DFT results

## Na2AgP in Cmcm
DFT (r2SCAN) results
magnetic moment: 0.00 μB/atom

## MnFeSiO4 in Pnma
the RPA on the spins' coupling (on r2SCAN+U's orbitals) results
RPA energy gain of ferromagnetic over antiparallel alignment: -21 meV per magnetic atom

## HgCd4S5 in R3m
AMSET (on r2SCAN's bands) results
μ_e in the photovoltaic cell: 266.7 cm2/V·s
hole mobility (μ_h) of the cell's absorber: 10.1 cm2/V·s

## BaPdSn3 in I4mm
DFT (r2SCAN) results
cell volume per atom: 27.3 Å³ per atom

## Ni7(PO4)6 in P-1
r2SCAN+U results
cell volume per atom: 10.6 Å³ per atom

## Mn3Fe13 in Amm2
DFT (r2SCAN) results
bulk modulus: 133 GPa

## SrCuZn3 in Cmcm
DFT (r2SCAN) results
modulus of elasticity in shear: 18 GPa
elastic modulus (E): 49 GPa

## CaPt3Al2 in P6/mmm
DFT (r2SCAN) results
magnetic moment: 0.00 μB/atom